DFT results

orthorhombic B1 Ga1 Mg1 O4 (No. 62) by r2SCAN → E_form -2.58 eV per atom
BaSrCu10 (Pmmm) by r2SCAN → V_zz(Ba) 14.5 ×10²¹ V/m², EFG asymmetry parameter η at the Ba site 0.02, magnitude of C_Q(Ba) 82.8 MHz, position of the highest-frequency peak in the barium NQR spectrum 41.4 MHz, V_zz(Sr) 7.59 ×10²¹ V/m², EFG asymmetry parameter η at the Sr site 0.03
tetragonal B4 C3 Fe4 Y3 (No. 139) by r2SCAN → d_NN(B–C) 1.47 Å, d_NN(Fe–B) 2.20 Å, d_NN(Y–C) 2.46 Å
Sr2ZnSn3 (P63/mmc) by r2SCAN → C11 93.0 GPa, C12 28.9 GPa, C13 24.1 GPa, C33 47.3 GPa, C44 29.6 GPa